Calculated properties

Q: What does SevenNet-l3i5 (machine-learned potential) give for MgLaNi2Ga2 (space group P-3m1) (+2.4% biaxial strain in the (0001) plane, other dimensions held)?
A: The ΔE vs. the undeformed cell is 13.91 meV atom⁻¹ and the avg. in-plane stress (+ = tension) is 4.809 GPa.

Q: What does PET-OMAD-S (machine-learned potential) give for Ca2B2SiO7 (space group P-42_1m, no. 113) (uniaxial [100] strain of +1%)?
A: The ΔE vs. the undeformed cell is 0.769 meV atom⁻¹ and the longitudinal stress in uniaxial tension (+) or compression (−) is 2.439 GPa.

Task: estimate the MACE-MPA-0 (machine-learned potential) result for ordered Nb3Mo0.25W0.75 (space group I4/mmm, no. 139) (-1% equibiaxial strain in (001)).
Answer: ΔE vs. the undeformed cell 4.198 meV atom⁻¹ and avg. in-plane stress (+ = tension) -3.892 GPa

Q: What does PBEsol give for Al2TiO5 (space group Pnnm, no. 58) (+2% equibiaxial strain in (010)) (remark: doubtful: two programs disagree under PBEsol)?
A: The ΔE vs. the undeformed cell is 7.411 meV atom⁻¹.

Task: estimate the CHGNet 0.3.0 (machine-learned potential) result for Ru3Ni (space group Pmm2) (-0.75% biaxial strain in the (001) plane).
Answer: ΔE vs. the undeformed cell 1.101 meV atom⁻¹ and avg. in-plane stress (+ = tension) -1.727 GPa

Task: estimate the PET-MAD-S 1.6 (machine-learned potential) result for HfTi3Se8 (space group C2/m) (+1.5% biaxial strain in the (001) plane).
Answer: ΔE vs. the undeformed cell 2.377 meV atom⁻¹ and avg. in-plane stress (+ = tension) 1.133 GPa

Q: What does PBEsol give for RbFeGaF6 (space group P312) (+1.2% shear strain between [0001] and [1-100]) (remark: doubtful: the cells may differ in a second way, such as a distortion that only some of them made, so their differences needn't come from the stated change)?
A: The ΔE vs. the undeformed cell is 0.067 meV atom⁻¹.

Q: What does rigid-ion Morse (force field) give for Ba3Sc4O9 (space group R-3, no. 148) (-1% equibiaxial strain in (0001))?
A: The ΔE vs. the undeformed cell is 2.746 meV atom⁻¹ and the avg. in-plane stress (+ = tension) is -3.064 GPa.

Q: What does r²SCAN give for Y6Ru4ZnCd (space group P4/mmm) (-2.25% uniaxial strain along [001], other dimensions held) (remark: doubtful)?
A: The ΔE vs. the undeformed cell is 3.879 meV atom⁻¹.

Task: estimate the SevenNet-0 (machine-learned potential) result for MnFeNi4Ga2 (space group P4/mmm) (+3% uniaxial strain along [001]).
Answer: ΔE vs. the undeformed cell 1.361 meV atom⁻¹ and longitudinal stress in uniaxial tension (+) or compression (−) 1.318 GPa

Task: estimate the WC result for Pb6S2SeTe3 (space group C2/m, no. 12) (-0.75% equibiaxial strain in (001)).
Answer: ΔE vs. the undeformed cell 0.775 meV atom⁻¹ and avg. in-plane stress (+ = tension) -0.541 GPa

Task: estimate the PET-MAD-S 1.6 (machine-learned potential) result for In4C3 (space group R-3m, no. 166) (uniaxial [11-20] strain of +4.5%).
Answer: ΔE vs. the undeformed cell 15.71 meV atom⁻¹ and longitudinal stress in uniaxial tension (+) or compression (−) 6.479 GPa